Formula	Space group	System	Functional	Remark	Result
wurtzite aluminum nitride	P63mc	magnesium dopant on an aluminum site adjacent to a magnesium dopant on an aluminum site (Mg_Al–Mg_Al), charge 0, spin 1, about Cs symmetry, nucleus: Mg with 4 N at 1.97 to 2.29 Å, part of the defect, 2.02 Å from the atom with the most spin	DFT-HSE06	the isotropic part lacks core polarization	²⁵Mg Fermi contact term a_iso 6.62 MHz; ²⁵Mg axial hyperfine parameter b (A∥ = a + 2b) -0.85 MHz
bare TiN(100)	-	one impact of a neutral 25 eV Xe atom, incident along the normal, aimed at a point 0.1 Å from the highest Ti atom, on a line that passes 0.10 Å from Ti 0.2 Å below the top and 0.10 Å from N 2.2 Å below the top, slab at 0 K, depths below the host's highest atom, negative above it	r2SCAN molecular dynamics	one trajectory, not a mean	projectile depth at 1.3 fs -4.47 Å; projectile depth at 11.6 fs -3.85 Å; projectile depth at 22.3 fs -3.20 Å; projectile depth at 33 fs -2.55 Å; projectile depth at 44.1 fs -1.90 Å; projectile depth at 51.8 fs -1.54 Å
the reaction Rh(CH2CHCHCH2)(Cp)* → Rh(CH2CHCCH2)(Cp)* + H* on Rh(211) precovered with 1.7 (Cp) per nm²	-	1.78 nm² cell	RPBE//rev-vdW-DF2	the layer rearranges into a higher form than its reference, and a lower one may exist; the search may have missed a lower arrangement of the layer	apparent activation barrier, referenced to the gas-phase reactant 1.53 eV
amorphous InGaZnO_x (In/Ga/Zn molar ratio 2/1/2)	-	O atom (bonded to 3 In and 1 Ga; 2.70 Å from the defect) at interstitial H (charge -1; as H on metal; nearest metals In at 1.8 Å, In at 2.2 Å, Ga at 2.7 Å, Zn at 2.8 Å and Ga at 2.9 Å)	LAK on r2SCAN geometries	such values missed their lab check; a learned potential made the glass; usually not the lowest form at this charge	electric quadrupole coupling constant C_Q of the O-17 nucleus -2.55 MHz
surface-hydroxylated α-Al2O3(0001) with bridge-bonded OH at an areal density of 15.3 nm⁻²	-	band of the Al-O stretch of OH bonded to two Al (2 modes per cell) at the reacting site after the step O-H* + Si(nPr)Cl3 → O-Si(nPr)Cl2* + HCl, in-plane cell area of 1.4 nm²	rev-vdW-DF2	such values missed their lab check in r2SCAN+rVV10; the product may have lower forms; less sure, as it couples to atoms that were held	mean harmonic wavenumber weighted by IR intensity 673 cm⁻¹
the reaction Ru(CH2CHCHCH2)(PhEt)* → Ru(cyclo[C(CHCH3)CHCHCHCHCH])(CH2CHCHCH2)* + H* on Ru(0001)	-	PhEt: ethylbenzene	harmonic transition-state theory on r2SCAN+rVV10//rev-vdW-DF2	the same calculation in rev-vdW-DF2 missed its lab check on barriers; the barrier may be far too high, as the path may not begin at the reactant's lowest pose	log10 of the reactive sticking coefficient at 300 °C 0.0
NH3 on η2-CuAl(001), Al/Cu termination, axes chosen so that b < c < a	-	-	rev-vdW-DF2	-	vibrational zero-point energy change accompanying adsorption 0.1 eV; total net Bader charge summed over the adsorbate atoms -0.06 e; ΔΦ (after minus before adsorption) at one adsorbate per 1.23 nm² -0.68 eV; top harmonic vibrational frequency of the adsorbed species 3418 cm⁻¹
ordered Hf0.5Zr0.5O2	Pc	carbon dopant on an oxygen site adjacent to an yttrium dopant on a hafnium site (C_O–Y_Hf), ferroelectric orthorhombic phase with alternating (001) planes of Hf and Zr, q = 0, S = 1/2, at the O site neighboring 2 Hf and 2 Zr at 2.19 Å on average, near-C1 symmetry	DFT-HSE06	this charge is never the stable one	net unpaired spin on all carbon atoms combined 0.66 electrons; net unpaired spin on all hafnium atoms combined 0.07 electrons; net unpaired spin on all oxygen atoms combined 0.23 electrons; net unpaired spin on all yttrium atoms combined 0.03 electrons; net unpaired spin on all zirconium atoms combined 0.01 electrons
amorphous InGaZnO_x (In/Ga/Zn molar ratio 1/4/1)	-	Ga atom (bonded to 5 O; to 4 O without the defect; 1.63 Å from the defect) at an O vacancy (charge +2; the missing O was bonded to 2 Ga and 1 Zn; nearest metals Ga at 1.6 Å, Ga at 2.4 Å, Zn at 2.7 Å, Ga at 3.0 Å and Ga at 3.5 Å)	DFT-r2SCAN	such values missed their lab check; a learned potential made the glass; includes a lasting rearrangement of the glass	NQCC C_Q for Ga-71 9.2 MHz; quadrupole asymmetry parameter η 0.82
the reaction Ti(CH3)Cl3* → Ti(CH3)Cl2* + Cl* on Al-terminated Al3Ti(110)	-	-	harmonic transition-state theory on r2SCAN+rVV10//rev-vdW-DF2	the same calculation in rev-vdW-DF2 missed its lab check on barriers; may include the slab's own magnetism	lg(k_rev/s⁻¹) at 300 °C, site-normalised, unit coverages 9.9
V_O + S near the interface of a-Al2O3 on a-SiO2	-	0.6 Å into the a-Al2O3 from interface 1	DFT-HSE06	one site in one model; shallow levels aren't counted; includes a wider rearrangement of the stack; a more oxidized form may be more stable; its depth differs with its charge	stable charge state at the VBM of amorphous Al2O3 3 e; equilibrium charge state at EF = EC in a-Al2O3 0.00 e
a-InZnO (In:Zn = 5:1)	-	O atom (bonded to 4 In at 2.10 to 2.27 Å), sample 7, generated by quenching, no defect introduced	r2SCAN with semicore states	such values missed their lab check; a learned potential made the glass	electric quadrupole coupling constant C_Q of the O-17 nucleus 1.93 MHz
Si-Si bond rupture of SiH-Si under attack by OH⁻ (with N(CH3)4⁺) in aqueous solution, at a corner of a ten-atom cage of silicon with H caps, as on a (111) face (cluster model)	-	extra explicit H2O: 3, etchant: 1 mol/L, preassociated, mechanism: associative	ωB97M-V/SMD//B3LYP-D4	this method missed its lab check	activation free energy at 25 °C (largest rise from the reactants or any earlier minimum) 49.8 kJ mol⁻¹; log10 k (Eyring, per bond, k in s⁻¹, 25 °C, 1 M preassociated etchant) 4.1
InGaZnO4 (amorphous, 6.9 surface OH per nm²)	-	N atom (in C7H12NOZr; bonded to 2 C and Zr, and to Ga of the surface) of the adsorbed product of the step O-Zr(C5H5)(NMe2)2* + H2O → O-Zr(C5H5)(NMe2)(OH)* + HNMe2 (earlier: ZrCp(NMe2)3 binds at O-H and loses NMe2 as HNMe2), θ = 0.86 nm⁻²	HSE06 ΔSCF on r2SCAN+rVV10 geometries	its lab check passed, but had no case like this; one small patch, and a learned potential made the glass; the surface is metastable, as it has a lower form; the product may have lower forms	N 1s BE (vs. E_vac of the adsorbate-free surface, one-point calibration to experiment) 403.47 eV
hydroxylated monoclinic HfO2(-111), with 2.3 terminal OH, 2.3 bridging OH and 2.3 H2O per nm²	-	surface Hf atom (bonded to 6 O, and to N of the adsorbate; 2.0 Å below the adsorbate-free surface's top heavy atom) beside intact adsorbed aniline, coverage 0.76 per nm²	HSE06 ΔSCF on r2SCAN+rVV10 geometries	its lab check passed, but had no case like this; less sure for a transition metal in a compound	Hf 4f7/2 relative binding energy (substrate line set to zero) 0.20 eV
α-cristobalite SiO2(101) with a single-silanol density of 4.9 nm⁻²	-	band of the C-C stretch of CH3 bonded to C (mixed with the rock of CH3 bonded to C; the lower in wavenumber of 2 such; 4 modes per cell) at the reacting site after the step O-H* + Hf(NEt2)4 → O-Hf(NEt2)3* + HNEt2, in-plane cell area of 1.6 nm²	DFT-PBEsol	the product may have lower forms	average interatomic distance in the bonds that stretch 1.522 Å